DFT results

| Crystal | Space group | Method | K$_{0}$ [GPa] |
|---|---|---|---|
| VNi$_{5}$Cu$_{2}$ | I4/mmm | r2SCAN meta-GGA | 213 |
| Cu$_{5}$Au | P$\bar{6}$2m | r2SCAN meta-GGA | 159 |